First-principles data

We ran LAK on TaNbS5 (I4mm) and found that its DOS within ~0.2 eV of EF is 0.420 states/eV per atom.

When Si5GeN8 (Pm) (+3% biaxial strain in the (001) plane) is calculated with DFT (PBE), the CBM effective mass is 0.44 m_e.

When BiPbO₂ (P6₃/mmc) (in the AuPbO₂ lattice) is calculated with DFT (PBE), the DOS within ~0.2 eV of EF is 0.816 states/eV per atom.

When PtWSe₄ (P2/m) (in the PtWS₄ lattice) is calculated with rev-vdW-DF2, the mean nearest-neighbour (NN) spacing is 2.499 angstrom and the mean distance d_avg of the 3 nearest atoms from the Se site is 2.512 angstrom.